Relaxed structures from a DFT study of a free-standing (010) film of 6 cation layers cut from monoclinic (P21/c) ZrO2; with 3 H2O taken up on each face per 27 Å² cell

They can include metastable forms, forms that only their symmetry keeps from distorting, and reference structures, such as a clean host or a free molecule. Many lattices were held, and may come from another functional. Learned potentials proposed many of the starting structures, and made any amorphous part.

A film (12 H, 30 O and 12 Zr atoms), relaxed in r2SCAN+rVV10:
54
Lattice="5.1297 0 0 0.84 5.2242 0 0 0 35.4" pbc="T T F"
H 2.09 3.957 6.987
O 2.588 4.312 7.726
H 2.011 4.998 8.155
H 3.03 3.07 9.109
H 3.895 5.09 9.099
O 0.547 0.793 9.347
H 4.822 1.259 9.32
O 3.32 2.498 9.846
H 1.201 4.273 9.874
O 3.769 5.163 10.051
O 0.904 3.47 10.345
Zr 1.709 1.529 10.894
Zr 4.272 3.698 11.45
O 5.06 1.764 11.974
O 2.309 0.113 12.439
O 2.73 2.707 12.538
O 5.455 4.378 13
Zr 3.906 1.105 13.57
Zr 2.092 4.15 14.021
O 0.53 0.88 14.62
O 3.253 2.53 15.057
O 3.668 5.144 15.148
O 0.957 3.493 15.602
Zr 1.679 1.539 16.198
Zr 4.321 3.729 16.63
O 5.046 1.777 17.235
O 2.329 0.124 17.679
O 2.749 2.736 17.767
O 5.465 4.39 18.21
Zr 3.9 1.119 18.816
Zr 2.098 4.152 19.248
O 0.536 0.882 19.846
O 3.248 2.536 20.297
O 3.671 5.146 20.389
O 0.947 3.494 20.825
Zr 1.671 1.543 21.426
Zr 4.323 3.728 21.877
O 5.032 1.771 22.449
O 2.316 0.111 22.913
O 2.734 2.743 23
O 5.49 4.377 23.469
Zr 3.851 1.105 23.999
Zr 2.106 4.131 24.56
O 0.515 0.877 25.084
O 3.275 2.524 25.407
H 0.783 1.667 25.595
O 3.773 5.06 25.596
H 4.451 4.389 25.848
O 0.862 3.46 26.086
H 3.237 2.312 26.357
H 1.229 3.209 26.94
H 2.616 0.687 27.045
O 2.544 1.384 27.749
H 3.192 1.137 28.413
